Simulation summary

ordered PbS0.8Se0.2 (space group C2/m, No. 12) / PET-OMat-S (machine-learned potential) / arithmetic mean of the Voigt and Reuss shear moduli 25.49 GPa / VRH Young's modulus 65.20 GPa / isotropic Poisson ratio (VRH) 0.279 / longitudinal sound velocity vl (polycrystalline) 3.336 km/s / speed of sound (shear waves, polycrystal) 1.848 km/s / θD from elastic constants 202.7 K
In2Ga4AsN3Sb2 (space group P1) / GGA-PBEsol (remark: doubtful: it relaxed to a cell whose proportions differ from the given one's by over 8%) / density of states N(E) averaged over approximately EF ± 0.4 eV 0.151 states/eV per atom / mixing enthalpy with respect to Cm InGa2As2Sb and Cm InGa2N2Sb 21.69 meV/atom
Nb3C2As (space group P63/mmc, No. 194) / GGA-PBEsol / calculated electronic band gap 0.0 eV
SnGe4O9 (space group C2, No. 5) / vdW-DF3-opt2 / mean atomic volume 13 Å³ per atom
Sn3Pb3Si2 (space group P3m1, No. 156) / PET-OMat-S (machine-learned potential) / wavenumber of the lowest-lying optical phonon at the Brillouin zone centre (negative if imaginary) 17.69 cm^-1
CdZn3SeTe3 (space group Amm2), +0.5% biaxial strain in the (010) plane / M08-HX / calculated electronic band gap 4.2 eV
CuZn2GaTe4 (space group I-42m, No. 121), under biaxial strain of +1.6% in the (100) plane, other dimensions fixed / r2SCAN meta-GGA (remark: without LO-TO splitting) / highest-frequency Γ mode without LO–TO splitting 192 cm^-1
Pt3Pd (space group I4/mmm, No. 139) / r2SCAN meta-GGA / mean atomic volume 15 Å³ per atom
AgTlTe (space group Pnma) / GGA-PBEsol (remark: without LO-TO splitting) / highest-frequency Γ mode without LO–TO splitting 142 cm^-1
WNi3 (space group Pm-3n, No. 223) / GGA-PBEsol (remark: doubtful) / electrical resistivity at 300 K 46 uOhm cm
Rb3Cr3SeS5 (space group Cm, No. 8) / r2SCAN meta-GGA / mean atomic volume 22 Å³ per atom
ZnAu (space group R-3m, No. 166), SL with (m, n) = (2, 2) / r²SCAN-L / density of states N(E) averaged over approximately EF ± 0.4 eV 0.294 states/eV per atom
MgSn2Bi2 (space group Cmc21) / MACE-MPA-0 (machine-learned potential) / wavenumber of the lowest-lying optical phonon at the Brillouin zone centre (negative if imaginary) 16.21 cm^-1
Be2Zn2SeTe3 (space group Cm, No. 8) / DD-r²SCANH / calculated smallest valence-to-conduction band gap at the same k-point 2.782 eV
LiRuF6 (space group P312, No. 149) / BLYP / largest atomic spin magnetic moment 1.527 Bohr magnetons
Ti3RhCo2 (space group P4/mmm, No. 123) / MVS / net spin moment 0.4 Bohr magnetons per atom